{"compound": "rhombohedral ordered ZnS0.8Se0.2", "space_group": "R3m", "system": "(11-20) surface plane, 5.7-Å-thick slab", "method": "optB88-vdW", "ionization potential [eV]": 6.23}
{"compound": "Mn2ZnAl", "space_group": "P4/mmm", "system": "(110) surface, 3.8 Å film", "method": "DFT-LDA", "average DOS within approximately ±0.2 eV of the Fermi level [states/eV per atom]": 1.156, "spin polarization near the Fermi level [%]": -45.72, "maximum local spin moment [μ_B]": 3.317}